Relaxed structures from a DFT study of SiH2(NEt2)2 adsorbed on hydroxylated bixbyite In2O3(111), with 3.4 bridging OH per nm²

They can include metastable forms and reference structures, such as a clean host or a free molecule. Learned potentials proposed many of the starting structures, and made any amorphous part.

A slab (C8H34In48N2O78Si), relaxed in r2SCAN+rVV10 with the first 49 atoms held:
171
Lattice="14.3236 0 0 -7.1618 12.4046 0 0 0 35" pbc="T T F"
H 4.276 0.312 5.001
H 11.913 3.546 5
H 5.291 8.563 5
H 0.086 6.326 5.257
H -1.729 9.163 5.256
H 1.632 9.319 5.257
O 4.125 0.157 5.938
O 12.12 3.493 5.937
O 5.232 8.755 5.94
O -0.043 6.332 6.211
O 1.694 9.202 6.211
O -1.659 9.272 6.21
O 3.449 5.996 6.622
O -3.696 6.417 6.621
O 0.241 12.394 6.621
O 8.838 3.029 6.812
O 5.363 3.233 6.812
O 7.277 6.14 6.812
O 10.528 0.131 6.859
O 2.008 3.218 6.858
O 8.942 9.053 6.859
In -1.904 5.331 7.169
In 3.492 8.091 7.17
In -1.595 11.385 7.169
In 3.666 1.933 7.328
In 7.031 1.986 7.265
In 10.812 2.209 7.328
In 9.084 5.096 7.264
In 5.364 5.319 7.264
In 7 8.26 7.328
In -0.003 8.269 7.389
In 1.7 5.216 7.525
In -3.497 8.32 7.525
In 1.79 11.269 7.525
In 0.347 2.245 7.673
In -5.394 10.978 7.673
In 5.04 11.583 7.672
O 1.87 0.644 7.817
O 12.826 1.298 7.816
O 6.782 10.46 7.818
O -0.257 4.351 8.133
O 3.517 10.007 8.134
O -3.268 10.448 8.133
O 5.279 0.783 8.196
O 11.002 4.181 8.196
O 5.197 7.437 8.195
O -1.653 7.294 8.305
O 1.667 7.327 8.305
O -0.021 10.185 8.306
O 7.312 2.264 9.327
O 5.501 4.977 9.347
O 8.736 5.242 9.36
O 10.539 1.838 9.516
O 3.488 2.374 9.506
O 7.47 8.203 9.572
O 1.958 4.891 9.68
O -3.912 8.26 9.713
O 1.938 11.623 9.687
O 0.289 2.02 9.834
O -5.562 11.155 9.822
O 5.246 11.646 9.837
In 2.063 0.887 10.146
In 12.531 1.344 10.144
In 5.425 1.306 10.197
In 10.492 4.042 10.205
In 5.612 7.075 10.22
In 6.888 10.198 10.153
In 0.009 4.136 10.292
In 3.559 10.328 10.302
In -3.564 10.353 10.275
In 8.745 1.172 10.434
In 7.189 4.159 10.401
In 1.803 6.931 10.446
In 3.838 4.237 10.451
In -2.04 7.397 10.461
In 0.227 10.458 10.481
In 8.923 6.998 10.592
O -0.278 6.243 10.761
O 1.875 9.028 10.785
O -1.635 9.514 10.83
O 3.903 0.022 10.911
O -1.937 3.387 10.927
O 5.191 9.046 10.929
O 6.859 0.031 11.114
O 3.793 6.432 11.115
O 10.84 5.923 11.164
O 5.611 3.064 11.367
O 8.89 3.29 11.383
O 7.065 6.071 11.492
O 12.645 0.927 12.274
O 1.65 1.011 12.285
O -3.973 10.277 12.346
O 7.179 10.529 12.273
O 9.111 0.751 12.434
O 0.298 3.914 12.435
O 3.337 4.082 12.454
O 3.592 10.649 12.479
O 9.113 7.432 12.717
O 1.528 6.972 12.777
O -1.807 7.559 12.801
In -0.269 5.981 12.941
O 0.303 10.149 12.853
In 2.083 9.09 12.968
In -1.677 3.008 13.073
In 5.349 9.452 13.075
In -1.951 9.631 13.082
In -3.687 12.375 13.064
In 0 0.027 13.18
In 3.512 6.062 13.303
In -3.504 6.302 13.325
In 0.113 12.318 13.308
In 8.923 2.727 13.413
In 1.898 2.938 13.446
In 5.223 3.155 13.431
In 8.778 9.396 13.444
In 10.839 0.133 13.455
In 7.268 6.366 13.622
O -1.899 4.979 13.776
O 3.79 8.15 13.774
O -1.848 11.608 13.764
O 6.99 2.024 13.857
O 9.099 4.804 13.891
O 5.465 5.227 13.873
O 3.662 1.851 14.043
O 10.895 2.205 13.998
O 6.92 8.435 14.007
O 0.006 1.955 14.382
O -5.519 11.482 14.38
O 5.462 11.478 14.387
O -3.603 8.987 14.577
O 2.124 4.807 14.662
O 1.916 11.901 14.693
H 10.19 6.332 15.197
H -0.181 1.962 15.327
H 5.52 11.353 15.34
H -5.423 11.602 15.33
H -3.469 9.154 15.514
H 2.237 4.795 15.617
Si 9.294 5.008 15.594
H 1.855 12.027 15.644
H 8.523 3.734 15.903
N 7.889 6.155 15.942
H 5.266 6.887 15.883
H 11.811 2.235 16.046
H 9.084 7.856 15.959
H 6.476 4.631 16.119
H -1.674 4.945 16.401
H -2.67 6.374 16.43
H 7.41 8.152 16.389
C 8.245 7.465 16.537
N 10.587 4.612 16.703
C 6.76 5.524 16.675
C 5.546 6.426 16.832
C -2.528 5.407 16.915
C 11.802 2.45 17.117
H 9.69 2.806 17.182
H 4.701 5.827 17.179
H -1.575 2.914 17.407
C 10.603 3.346 17.433
H 5.708 7.221 17.563
H 11.713 1.511 17.67
H 7.106 5.187 17.66
C 8.641 7.395 18.006
H 9.414 6.642 18.161
H 9.033 8.362 18.33
C -2.167 5.641 18.379
H -1.317 6.324 18.438
H 10.567 3.532 18.515
H 7.796 7.15 18.652
H -1.881 4.72 18.89
H -2.995 6.084 18.936

A slab (C8H34In48N2O78Si), relaxed in r2SCAN+rVV10 with the first 49 atoms held:
171
Lattice="14.3236 0 0 -7.1618 12.4046 0 0 0 35" pbc="T T F"
H 4.276 0.312 5.001
H 11.913 3.546 5
H 5.291 8.563 5
H 0.086 6.326 5.257
H -1.729 9.163 5.256
H 1.632 9.319 5.257
O 4.125 0.157 5.938
O 12.12 3.493 5.937
O 5.232 8.755 5.94
O -0.043 6.332 6.211
O 1.694 9.202 6.211
O -1.659 9.272 6.21
O 3.449 5.996 6.622
O -3.696 6.417 6.621
O 0.241 12.394 6.621
O 8.838 3.029 6.812
O 5.363 3.233 6.812
O 7.277 6.14 6.812
O 10.528 0.131 6.859
O 2.008 3.218 6.858
O 8.942 9.053 6.859
In -1.904 5.331 7.169
In 3.492 8.091 7.17
In -1.595 11.385 7.169
In 3.666 1.933 7.328
In 7.031 1.986 7.265
In 10.812 2.209 7.328
In 9.084 5.096 7.264
In 5.364 5.319 7.264
In 7 8.26 7.328
In -0.003 8.269 7.389
In 1.7 5.216 7.525
In -3.497 8.32 7.525
In 1.79 11.269 7.525
In 0.347 2.245 7.673
In -5.394 10.978 7.673
In 5.04 11.583 7.672
O 1.87 0.644 7.817
O 12.826 1.298 7.816
O 6.782 10.46 7.818
O -0.257 4.351 8.133
O 3.517 10.007 8.134
O -3.268 10.448 8.133
O 5.279 0.783 8.196
O 11.002 4.181 8.196
O 5.197 7.437 8.195
O -1.653 7.294 8.305
O 1.667 7.327 8.305
O -0.021 10.185 8.306
O 7.26 2.276 9.347
O 8.698 5.205 9.328
O 5.417 4.945 9.358
O 10.52 1.834 9.504
O 7.459 8.208 9.518
O 3.48 2.365 9.566
O 1.957 4.885 9.712
O -3.877 8.274 9.688
O 1.945 11.651 9.681
O 0.278 2.012 9.822
O -5.551 11.126 9.838
O 5.263 11.645 9.834
In 12.519 1.344 10.146
In 6.89 10.183 10.146
In 2.042 0.868 10.155
In 5.388 1.321 10.22
In 10.478 4.048 10.196
In 5.58 7.069 10.2
In -0.03 4.143 10.279
In -3.565 10.324 10.302
In 3.573 10.343 10.294
In 8.733 1.205 10.447
In 7.124 4.147 10.405
In 8.933 6.989 10.438
In 0.255 10.499 10.446
In 1.763 6.938 10.457
In -2.012 7.373 10.486
In 3.798 4.222 10.578
O -0.262 6.235 10.838
O 1.89 9.036 10.765
O -1.597 9.516 10.786
O 12.349 3.368 10.91
O 5.197 9.036 10.93
O -3.272 12.379 10.93
O 6.854 0.067 11.111
O 10.858 5.93 11.112
O 3.768 6.429 11.14
O 8.864 3.331 11.365
O 7.011 6.051 11.4
O 5.529 3.082 11.488
O 12.617 0.921 12.283
O 1.614 0.958 12.274
O 7.199 10.492 12.276
O 9.118 0.85 12.449
O 0.239 3.829 12.351
O 9.104 7.518 12.437
O 3.617 10.705 12.438
O -3.86 10.194 12.48
O 3.337 4.173 12.703
O 1.522 7.049 12.833
O 0.358 10.24 12.779
O -1.784 7.596 12.855
In 2.114 9.176 12.941
In -1.756 9.666 12.97
In -1.715 3.022 13.069
In -0.207 5.891 13.106
In 5.401 9.46 13.078
In -3.705 12.317 13.077
In 7.137 12.398 13.183
In 7.316 0.011 13.296
In 3.489 6.222 13.277
In -3.574 6.348 13.309
In 10.825 0.177 13.444
In 8.977 2.95 13.426
In 7.486 6.377 13.427
In 1.79 2.918 13.458
In 8.787 9.326 13.46
In 5.165 3.104 13.619
O -1.99 5.001 13.743
O 7.058 2.125 13.844
O 3.811 8.265 13.756
O -1.795 11.618 13.769
O 9.054 5.047 13.866
O 5.601 5.489 13.939
O 3.548 1.781 14.02
O 10.881 2.246 14.042
O 6.966 8.346 14.016
O -0.034 1.885 14.368
O -5.509 11.402 14.389
O 5.463 11.433 14.38
O 1.051 4.691 14.625
O -4.108 8.115 14.694
O 1.93 11.849 14.662
H 3.655 5.567 15.149
H -0.168 1.976 15.317
H 1.528 5.111 15.347
H 5.557 11.279 15.327
H -5.428 11.522 15.341
Si 5.261 5.53 15.629
H -4.191 7.995 15.644
H 1.882 11.966 15.615
H 5.851 1.129 15.828
H 2.987 7.416 15.843
H 7.132 3.372 16.011
N 5.073 3.725 15.96
H 6.728 5.619 16.013
H 3.005 3.845 16.183
H 6.735 8.668 16.293
H 3.659 2.246 16.437
C 6.263 3.114 16.614
C 3.832 3.303 16.648
N 4.777 6.789 16.733
C 6.175 1.601 16.757
C 3.462 7.417 16.824
H 7.164 1.211 17.005
H 3.599 8.477 17.064
H 5.45 9.469 17.212
C 6.259 8.735 17.274
H 5.491 1.295 17.55
H 6.416 3.572 17.599
H 2.25 5.773 17.556
C 5.73 7.362 17.685
H 6.574 6.677 17.787
C 2.521 6.791 17.846
H 1.6 7.375 17.925
H 6.979 9.102 18.011
C 3.83 3.562 18.151
H 4.134 4.585 18.374
H 2.822 3.417 18.547
H 4.494 2.883 18.685
H 5.26 7.423 18.675
H 2.973 6.741 18.84

A slab (C8H34In48N2O78Si), relaxed in r2SCAN+rVV10 with the first 49 atoms held:
171
Lattice="14.3236 0 0 -7.1618 12.4046 0 0 0 35" pbc="T T F"
H 4.276 0.312 5.001
H 11.913 3.546 5
H 5.291 8.563 5
H 0.086 6.326 5.257
H -1.729 9.163 5.256
H 1.632 9.319 5.257
O 4.125 0.157 5.938
O 12.12 3.493 5.937
O 5.232 8.755 5.94
O -0.043 6.332 6.211
O 1.694 9.202 6.211
O -1.659 9.272 6.21
O 3.449 5.996 6.622
O -3.696 6.417 6.621
O 0.241 12.394 6.621
O 8.838 3.029 6.812
O 5.363 3.233 6.812
O 7.277 6.14 6.812
O 10.528 0.131 6.859
O 2.008 3.218 6.858
O 8.942 9.053 6.859
In -1.904 5.331 7.169
In 3.492 8.091 7.17
In -1.595 11.385 7.169
In 3.666 1.933 7.328
In 7.031 1.986 7.265
In 10.812 2.209 7.328
In 9.084 5.096 7.264
In 5.364 5.319 7.264
In 7 8.26 7.328
In -0.003 8.269 7.389
In 1.7 5.216 7.525
In -3.497 8.32 7.525
In 1.79 11.269 7.525
In 0.347 2.245 7.673
In -5.394 10.978 7.673
In 5.04 11.583 7.672
O 1.87 0.644 7.817
O 12.826 1.298 7.816
O 6.782 10.46 7.818
O -0.257 4.351 8.133
O 3.517 10.007 8.134
O -3.268 10.448 8.133
O 5.279 0.783 8.196
O 11.002 4.181 8.196
O 5.197 7.437 8.195
O -1.653 7.294 8.305
O 1.667 7.327 8.305
O -0.021 10.185 8.306
O 7.342 2.222 9.348
O 5.456 4.938 9.324
O 8.723 5.156 9.348
O 3.465 2.354 9.515
O 7.47 8.188 9.507
O 10.531 1.837 9.572
O 1.944 4.913 9.682
O -3.907 8.264 9.687
O 1.958 11.661 9.72
O 0.286 2.024 9.845
O -5.554 11.139 9.836
O 5.28 11.639 9.829
In 6.898 10.164 10.145
In 2.051 0.875 10.157
In 5.397 1.309 10.187
In 12.532 1.325 10.17
In 10.48 4.009 10.219
In 5.575 7.042 10.196
In 0.017 4.164 10.285
In -3.585 10.332 10.3
In 3.585 10.313 10.291
In 7.161 4.097 10.381
In 3.803 4.235 10.456
In 1.793 6.975 10.479
In 8.91 6.96 10.458
In -2.064 7.382 10.454
In 0.271 10.469 10.459
In 8.775 1.177 10.593
O -0.277 6.277 10.777
O 1.895 9.055 10.828
O -1.62 9.534 10.756
O -1.912 3.386 10.906
O 5.221 9.004 10.905
O -3.265 12.395 10.956
O 6.874 0.08 11.099
O 10.838 5.895 11.127
O 3.762 6.423 11.128
O 5.552 3.06 11.357
O 7.003 6.003 11.375
O 8.877 3.236 11.473
O 12.563 0.926 12.326
O 1.61 0.985 12.287
O 7.208 10.462 12.272
O 0.313 3.992 12.445
O 3.709 10.674 12.377
O 3.285 4.094 12.467
O 9.031 7.46 12.458
O -3.909 10.19 12.46
O 9.065 0.773 12.78
O -1.889 7.616 12.781
O 0.286 10.27 12.757
O 1.486 7.076 12.852
In -1.818 9.672 12.939
In -1.583 3.08 13.008
In -0.317 6.083 12.96
In 2.128 9.249 13.09
In 5.393 9.375 13.063
In -3.757 12.339 13.107
In 7.096 0.021 13.224
In 7.125 12.391 13.162
In 3.469 6.101 13.322
In 10.653 6.311 13.32
In 5.107 3.202 13.421
In 7.264 6.289 13.445
In 8.754 9.278 13.447
In 1.853 2.939 13.482
In 8.786 2.946 13.597
In 3.685 12.397 13.594
O -1.958 5.059 13.744
O 6.847 2.083 13.811
O 3.821 8.153 13.76
O -1.899 11.583 13.818
O 8.921 5.053 13.914
O 5.437 5.251 13.889
O 10.966 2.428 13.979
O 6.933 8.29 14.044
O 3.596 1.834 14.054
O -0.047 1.933 14.331
O 5.557 11.341 14.371
O -5.512 11.409 14.377
O 2.323 10.85 14.644
O 2.131 4.8 14.691
O -4.089 8.119 14.681
H -0.498 1.938 15.204
H 5.665 11.25 15.323
H -5.439 11.56 15.326
H 10.811 0.734 15.521
H 2.612 10.566 15.517
H 8.692 0.408 15.567
H 2.252 4.787 15.645
H -4.197 7.999 15.628
Si 10.92 2.383 15.676
H 6.84 4.033 15.778
H 11.029 3.861 15.895
N 9.112 2.411 15.999
H 7.318 1.338 16.13
C 8.382 1.162 16.294
H 9.198 4.421 16.513
N 12.414 2.073 16.632
H 0.773 2.903 16.564
H -1.439 4.098 16.617
C 7.167 3.823 16.799
H 12.046 0.053 16.878
C 8.658 3.538 16.852
H 13.711 0.512 17.228
H 6.559 3.006 17.191
C -1.264 3.24 17.268
C 12.662 0.823 17.35
H 6.955 4.711 17.398
C 0.236 3.088 17.497
C 8.623 0.593 17.683
H 9.678 0.349 17.822
H 0.882 12.08 17.81
H 8.959 3.358 17.893
H 0.625 4.015 17.923
H 0.481 2.283 18.192
H -1.745 3.476 18.227
H 8.324 1.283 18.474
C 12.334 0.864 18.84
H 11.319 1.233 19.003
H 5.244 12.267 19.269
H 13.015 1.51 19.395

A slab (C8H34In48N2O78Si), relaxed in r2SCAN+rVV10 with the first 49 atoms held:
171
Lattice="14.3236 0 0 -7.1618 12.4046 0 0 0 35" pbc="T T F"
H 4.276 0.312 5.001
H 11.913 3.546 5
H 5.291 8.563 5
H 0.086 6.326 5.257
H -1.729 9.163 5.256
H 1.632 9.319 5.257
O 4.125 0.157 5.938
O 12.12 3.493 5.937
O 5.232 8.755 5.94
O -0.043 6.332 6.211
O 1.694 9.202 6.211
O -1.659 9.272 6.21
O 3.449 5.996 6.622
O -3.696 6.417 6.621
O 0.241 12.394 6.621
O 8.838 3.029 6.812
O 5.363 3.233 6.812
O 7.277 6.14 6.812
O 10.528 0.131 6.859
O 2.008 3.218 6.858
O 8.942 9.053 6.859
In -1.904 5.331 7.169
In 3.492 8.091 7.17
In -1.595 11.385 7.169
In 3.666 1.933 7.328
In 7.031 1.986 7.265
In 10.812 2.209 7.328
In 9.084 5.096 7.264
In 5.364 5.319 7.264
In 7 8.26 7.328
In -0.003 8.269 7.389
In 1.7 5.216 7.525
In -3.497 8.32 7.525
In 1.79 11.269 7.525
In 0.347 2.245 7.673
In -5.394 10.978 7.673
In 5.04 11.583 7.672
O 1.87 0.644 7.817
O 12.826 1.298 7.816
O 6.782 10.46 7.818
O -0.257 4.351 8.133
O 3.517 10.007 8.134
O -3.268 10.448 8.133
O 5.279 0.783 8.196
O 11.002 4.181 8.196
O 5.197 7.437 8.195
O -1.653 7.294 8.305
O 1.667 7.327 8.305
O -0.021 10.185 8.306
O 7.261 2.275 9.347
O 8.705 5.201 9.327
O 5.417 4.945 9.359
O 10.521 1.834 9.506
O 7.459 8.21 9.515
O 3.482 2.367 9.569
O 1.956 4.885 9.71
O -3.88 8.272 9.688
O 1.945 11.654 9.681
O 0.279 2.011 9.823
O -5.552 11.127 9.838
O 5.264 11.644 9.835
In 12.52 1.343 10.147
In 6.89 10.181 10.148
In 2.044 0.868 10.152
In 5.389 1.323 10.22
In 10.476 4.046 10.197
In 5.573 7.064 10.205
In -0.028 4.142 10.277
In -3.568 10.323 10.302
In 3.573 10.343 10.294
In 7.127 4.148 10.402
In 8.929 6.988 10.439
In 0.253 10.5 10.445
In 8.732 1.204 10.45
In 1.767 6.941 10.456
In -2.017 7.373 10.48
In 3.799 4.229 10.582
O -0.268 6.232 10.827
O 1.889 9.043 10.76
O -1.601 9.515 10.785
O 12.35 3.369 10.914
O 5.197 9.031 10.931
O -3.271 12.378 10.929
O 6.853 0.067 11.115
O 10.859 5.926 11.116
O 3.762 6.427 11.152
O 8.863 3.322 11.366
O 7.031 6.059 11.384
O 5.536 3.082 11.489
O 12.623 0.924 12.285
O 1.615 0.955 12.273
O 7.195 10.486 12.281
O 0.242 3.835 12.354
O 9.108 7.518 12.441
O 3.626 10.698 12.438
O 9.119 0.842 12.454
O -3.866 10.192 12.48
O 3.329 4.168 12.698
O 1.504 7.065 12.797
O 0.351 10.239 12.777
O -1.788 7.592 12.851
In 2.111 9.182 12.939
In -1.762 9.663 12.968
In -1.716 3.024 13.068
In -0.214 5.904 13.081
In 5.396 9.437 13.08
In -3.7 12.315 13.074
In 7.137 12.392 13.182
In 7.312 0.004 13.302
In 3.431 6.202 13.311
In -3.571 6.342 13.309
In 10.829 0.17 13.445
In 1.797 2.906 13.437
In 8.977 2.937 13.428
In 7.493 6.371 13.423
In 8.783 9.323 13.468
In 5.185 3.112 13.618
O -1.971 5.002 13.768
O 5.576 5.49 13.836
O 3.789 8.25 13.763
O -1.8 11.61 13.774
O 7.061 2.105 13.868
O 9.068 5.036 13.851
O 3.562 1.79 14.006
O 10.887 2.242 14.043
O 6.962 8.342 14.03
O -0.023 1.889 14.378
O -5.505 11.408 14.391
O 5.46 11.434 14.385
O 1.225 4.795 14.561
O -4.101 8.115 14.696
O 1.94 11.826 14.655
H 3.769 5.647 15.227
H -0.17 1.925 15.328
H 5.532 11.289 15.334
H -5.418 11.535 15.341
H 1.181 4.91 15.514
Si 5.371 5.585 15.544
H -4.179 7.998 15.647
H 1.904 11.885 15.613
H 6.891 5.634 15.742
H 3.881 9.204 15.903
H 7.255 3.484 16.004
H 3.114 3.757 16.049
N 5.194 3.797 15.95
H 3.925 1.363 16.222
H 3.047 6.91 16.474
H 6.318 2.126 16.564
C 6.392 3.215 16.61
C 3.949 3.468 16.691
N 5.108 6.874 16.691
C 3.649 8.912 16.929
H 7.146 7.086 17.001
H 6.28 8.6 16.977
C 3.8 2.009 17.092
C 3.806 7.401 17.086
H 2.613 9.194 17.139
C 6.223 7.562 17.335
H 2.795 1.856 17.495
H 3.881 4.104 17.585
H 4.284 9.47 17.62
H 4.507 1.715 17.868
C 6.618 3.687 18.038
H 6.76 4.767 18.066
H 3.584 7.127 18.128
H 7.519 3.217 18.438
H 5.789 3.435 18.702
C 6.172 7.554 18.86
H 6.086 6.537 19.246
H 5.328 8.128 19.248
H 7.084 7.997 19.266

A slab (C8H34In48N2O78Si), relaxed in r2SCAN+rVV10 with the first 49 atoms held:
171
Lattice="14.3236 0 0 -7.1618 12.4046 0 0 0 35" pbc="T T F"
H 4.276 0.312 5.001
H 11.913 3.546 5
H 5.291 8.563 5
H 0.086 6.326 5.257
H -1.729 9.163 5.256
H 1.632 9.319 5.257
O 4.125 0.157 5.938
O 12.12 3.493 5.937
O 5.232 8.755 5.94
O -0.043 6.332 6.211
O 1.694 9.202 6.211
O -1.659 9.272 6.21
O 3.449 5.996 6.622
O -3.696 6.417 6.621
O 0.241 12.394 6.621
O 8.838 3.029 6.812
O 5.363 3.233 6.812
O 7.277 6.14 6.812
O 10.528 0.131 6.859
O 2.008 3.218 6.858
O 8.942 9.053 6.859
In -1.904 5.331 7.169
In 3.492 8.091 7.17
In -1.595 11.385 7.169
In 3.666 1.933 7.328
In 7.031 1.986 7.265
In 10.812 2.209 7.328
In 9.084 5.096 7.264
In 5.364 5.319 7.264
In 7 8.26 7.328
In -0.003 8.269 7.389
In 1.7 5.216 7.525
In -3.497 8.32 7.525
In 1.79 11.269 7.525
In 0.347 2.245 7.673
In -5.394 10.978 7.673
In 5.04 11.583 7.672
O 1.87 0.644 7.817
O 12.826 1.298 7.816
O 6.782 10.46 7.818
O -0.257 4.351 8.133
O 3.517 10.007 8.134
O -3.268 10.448 8.133
O 5.279 0.783 8.196
O 11.002 4.181 8.196
O 5.197 7.437 8.195
O -1.653 7.294 8.305
O 1.667 7.327 8.305
O -0.021 10.185 8.306
O 7.289 2.247 9.365
O 5.397 4.96 9.377
O 8.708 5.183 9.356
O 7.452 8.18 9.533
O 10.536 1.839 9.569
O 3.472 2.369 9.576
O 1.956 4.91 9.727
O -3.89 8.269 9.69
O 1.944 11.629 9.725
O -5.551 11.12 9.844
O 5.276 11.642 9.841
O 0.299 2.043 9.856
In 2.05 0.848 10.117
In 6.891 10.171 10.134
In 5.381 1.306 10.194
In 12.546 1.343 10.154
In 10.493 4.025 10.212
In 5.572 7.054 10.204
In 0.002 4.162 10.308
In -3.569 10.325 10.298
In 3.582 10.314 10.289
In 7.138 4.123 10.388
In 1.83 6.997 10.369
In 8.931 6.978 10.434
In -2.038 7.387 10.445
In 8.751 1.18 10.524
In 0.259 10.469 10.463
In 3.785 4.229 10.578
O -1.601 9.508 10.806
O -0.181 6.331 10.881
O 5.204 9.005 10.93
O -1.919 3.402 10.962
O 1.889 9.017 10.962
O -3.271 12.376 10.956
O 6.838 0.064 11.111
O 10.88 5.911 11.137
O 3.717 6.45 11.241
O 5.521 3.069 11.443
O 8.869 3.284 11.423
O 6.943 5.993 11.443
O 1.618 0.928 12.26
O 12.647 0.953 12.312
O 7.218 10.455 12.29
O 9.06 7.478 12.442
O 3.744 10.765 12.374
O 0.276 3.969 12.516
O -3.887 10.163 12.481
O 9.039 0.775 12.615
O 3.305 4.197 12.729
O 0.297 10.285 12.834
O -1.894 7.597 12.854
In -0.445 6.006 12.983
In -1.799 9.664 12.984
In -1.726 3.021 13.117
In 5.42 9.436 13.066
In -3.732 12.283 13.095
In 2.18 9.505 13.171
In 7.136 12.364 13.192
In 7.14 0.041 13.253
In 1.83 2.795 13.328
In 10.668 6.316 13.339
In 3.54 6.251 13.383
In 7.449 6.343 13.434
In 10.875 0.169 13.471
In 8.94 2.925 13.5
In 5.166 3.07 13.501
In 8.765 9.293 13.472
O 1.331 6.973 13.599
O -2.042 4.99 13.836
O 3.777 8.303 13.774
O -1.872 11.598 13.833
O 9.003 5.023 13.937
O 6.991 2.109 13.955
O 5.657 5.195 14.028
O 3.58 1.795 14.051
O 10.868 2.222 14.078
O 6.93 8.287 14.057
O 0.019 1.89 14.381
O -5.498 11.403 14.404
O 5.518 11.421 14.407
H 1.255 6.876 14.585
O 2.329 11.259 14.65
O -4.147 8.093 14.726
H 5.34 5.327 14.941
H 1.418 4.088 15.186
H -0.029 1.895 15.344
O 3.462 5.63 15.422
H 5.633 11.29 15.355
H -5.401 11.543 15.353
H 0.376 8.844 15.458
H 2.505 11.069 15.576
H -4.311 7.946 15.663
Si 2.163 5.022 16.116
H 2.487 2.257 16.336
H -0.561 4.986 16.278
H -1.052 6.652 16.31
N 1.029 6.327 16.368
H 2.482 7.804 16.443
C 0.558 8.777 16.536
C -0.338 5.947 16.753
C 1.494 7.627 16.88
H 0.991 9.726 16.857
H -0.413 8.681 17.025
H 0.203 2.384 17.428
C 2.363 2.562 17.381
N 2.398 4.017 17.478
H 1.062 0.884 17.86
C 1.075 1.974 17.949
H 3.227 2.135 17.903
H 4.871 5.173 17.969
H 1.629 7.601 17.971
C -0.574 5.844 18.254
H -1.598 5.522 18.449
H 4.862 3.539 18.639
C 2.942 4.556 18.718
H 0.107 5.116 18.7
C 4.467 4.549 18.768
H 2.581 5.584 18.837
H -0.428 6.803 18.755
H 0.956 2.222 19.006
H 2.534 3.995 19.568
H 4.829 4.931 19.726

The free adsorbate (C8H22N2Si), relaxed in r2SCAN+rVV10:
33
C8H22N2Si
Si -0.09 -0.156 -1.336
H 0.476 0.789 -2.338
H -0.751 -1.313 -2.005
C 3.07 0.893 0.459
C 2.623 -0.1 -0.61
N 1.275 -0.606 -0.402
C 1.126 -1.618 0.636
C 1.588 -3.006 0.205
H 2.418 1.769 0.462
H 3.041 0.451 1.457
H 4.094 1.226 0.275
H 2.661 0.384 -1.588
H 3.334 -0.934 -0.656
H 1.669 -1.31 1.539
H 0.07 -1.657 0.925
H 2.643 -3.007 -0.073
H 1.012 -3.348 -0.656
H 1.458 -3.727 1.016
C -0.845 1.424 1.866
C -1.089 1.723 0.391
N -1.351 0.531 -0.406
C -2.717 0.032 -0.372
C -3.678 0.809 -1.266
H 0.039 0.795 1.981
H -1.695 0.9 2.308
H -0.69 2.347 2.43
H -1.921 2.429 0.285
H -0.21 2.232 -0.021
H -2.71 -1.016 -0.68
H -3.085 0.046 0.662
H -3.703 1.868 -1.001
H -3.37 0.731 -2.31
H -4.694 0.419 -1.176
